Calculated properties

compound & symmetry & system & method & result \\
\hline
Ba₂ZnO₂F₂ & Cmce & - & DFT-r2SCAN & mass density 5.92 g/cc; E_compound − E_competing phases 66 meV atom⁻¹; atomisation energy per atom 4.88 eV atom⁻¹ \\
MgAl₆Si₄C₉ & P2₁/c & - & the study of doping limits (r²SCAN, against HSE06's band edges) & p-type doping limit relative to the valence band maximum 0.65 eV; n-type Fermi-level pinning position below the conduction band edge 1.03 eV; lower of the n-type and p-type doping limits 0.65 eV \\
ordered ZnSe₀.₇₅S₀.₂₅ & R3m & neutral vacancy on the zinc sublattice (V(Zn)), at the Zn-rich extreme & DFT-r2SCAN & E_f 3.6 eV \\
(210) TiCoP surface & Pnma & - & DFT-r2SCAN & r2SCAN E_ads(N₂, molecular) -0.80 eV \\